PBEsol gives CaNi4B (space group P6/mmm) a net spin moment of 0.00 μ_B/atom.